Simulation summary

the Ag2LiCl2Br(11-20) surface (No. 156) (5.8 Å thin film) was studied in PBE+D3, where its electron affinity equals 4.24 eV. Within PBE, silicon substituting for nitrogen in CuAu-ordered GaAlN2 (with 12.5% silicon) (remark: doubtful) is found to have a net spin moment of the cell of 0.118 μB and a largest spin moment on one atom of 0.025 μB. Sn2GeSi5 (Cm) was studied in PBEsol, where its bulk modulus equals 72 GPa. Within PBEsol, a (110) film of InP (about 8 Å thick) is found to have an electron affinity of 3.95 eV. Neutral antisite selenium on the platinum sublattice in PtSeTe (No. 156) (supercell of 27 atoms) was studied in vdW-DF-cx, where its density of states within about 0.4 eV of the Fermi level equals 0.326 states/eV per atom. the 6H-zinc sulfide(10-10) surface (7.6 Å thin film) was studied in PET-OMat-S (machine-learned potential), where its surface energy equals 0.73 J/m2. A neutral vacancy on the iodine sublattice (4-fold site) in Li4SrSe2I2 (No. 123) (supercell of 36 atoms) was studied in revPBE+D3(BJ), where its net spin moment of the cell equals 1 μB and its largest spin moment on one atom equals 0.026 μB. Within PET-OMAD-S (machine-learned potential), In4GaSb5 (R3m) (remark: without LO-TO splitting) is found to have a top optical phonon of 201 cm-1. Within PBEsol, Pt2SeTe3 (Cm) is found to have a shortest distance between two atoms of 2.576 Å. Within HSE06, a two-dimensional crystal of BiIn2SbTe6 is found to have a calculated band gap of 0.38 eV. Neutral antisite thallium on the palladium sublattice (12-fold site) in Pd5TlAs (No. 123) (28-site supercell, all Δμ = 0 relative to the elemental phases) was studied in r²SCAN, where its defect formation energy equals 1.79 eV. A (110) slab of Pt (platinum) (6.9 Å thin film) was studied in RPBE+SOC, where its work function equals 4.91 eV. In experiments on it, the work function is 5.67 eV (single crystal, (110) face). A two-dimensional crystal of Sn3S2Se4 (No. 146) (number of layers: 2) was studied in PBE, where its mean electron mass equals 0.33 m_e. the NiCu(001) surface (No. 12) (12.6 Å thin film) was studied in MACE-MPA-0 (machine-learned potential), where its surface energy equals 1.79 J/m2. Within PBEsol, the (11-20) surface of wurtzite CdTe (P63mc) (9.2 Å film) is found to have an electron affinity of 3.74 eV. Experiment gives CdTe (zinc blende, F-43m) an electron affinity of 4.3 eV. Within PBEsol, lead substituting for antimony in schafarzikite-type zinc antimonite (1 out of 8) is found to have a calculated widest gap near the Fermi level of 2.165 eV and a calculated gap between filled and empty levels of 0.000 eV. Within PBEsol, the Au2In3Sn(11-20) surface (No. 160) (4.6 Å thin film) is found to have a calculated band gap of 0.00 eV. A two-dimensional crystal of HfTaSe4 (No. 10) (number of layers: 4) was studied in PBE+D3(BJ) (remark: doubtful: the k-mesh, or the interpolation on it, may be too coarse), where its density of states within about 0.2 eV of the Fermi level equals 0.384 states/eV per atom. PtCuAl3 (No. 156) was studied in EAM (force field) (remark: doubtful: it relaxed to a cell whose proportions differ from the given one's by over 8%), where its elastic constant C44 equals 21.77 GPa. Within PBEsol, Tl2PbSnTe4 (No. 12) is found to have an energy of formation of -0.24 eV/atom. The (11-20) surface of SnGeSeTe (R3m) (14.9 Å film) was studied in vdW-DF-C09 (remark: doubtful: the k-points may have missed a band edge, or a crossing of bands), where its ionization energy equals 4.76 eV. Within PBEsol, the (100) surface of ZrTi4N5 (C2/m) (13.1 Å film) is found to have a density of states within about 0.2 eV of the Fermi level of 0.369 states/eV per atom. A two-dimensional crystal of Pt4SeS7 (No. 156) (layer count 1) was studied in PBE+D3(BJ), where its cleavage energy equals 0.58 J/m2. Neutral antisite silicon on the germanium sublattice (site 1 of 2) in SnGe2Si3N8 (No. 6) (42-site supercell, all Δμ = 0 relative to the elemental phases) was studied in r²SCAN (remark: doubtful: the cell isn't fully relaxed), where its defect formation energy equals -2.64 eV. Within PBE, LaYRu6Si4 (No. 191) is found to have a density of states within about 0.4 eV of the Fermi level of 0.826 states/eV per atom. Within PBE, the wurtzite mercury telluride(10-10) surface (12.0 Å thin film) is found to have an electron affinity of 4.41 eV. Measurements on HgTe (F-43m) find an electron affinity of 5.5 eV. MgZnCdHgSe4 (No. 6) was studied in LDA, where its energy of formation equals -0.64 eV/atom. LuSi2NbO8 (No. 119) was studied in HSE06, where its calculated widest gap near the Fermi level equals 4.432 eV and its calculated gap between filled and empty levels equals 4.432 eV. Within LDA, the (001) surface of Ni3In2Bi2 (C2/m) (5.1 Å film) is found to have a calculated band gap of 0.00 eV. the ReSTe(001) surface (No. 216) (10.0 Å thin film) was studied in PBE, where its work function equals 4.58 eV. the β-copper aluminum oxide(100) surface (5.2 Å thin film) was studied in PBEsol, where its mean distance to the nearest neighbour equals 1.812 Å, its distance between the film's outermost nuclei equals 3.096 Å and its shortest distance between two atoms equals 1.757 Å. Within r²SCAN, the FeSi-type chromium monosilicide(001) surface (9.1 Å thin film) (remark: doubtful) is found to have a work function of 4.43 eV. When CrSi (P213) is measured, the work function is 3.47 eV (298 K).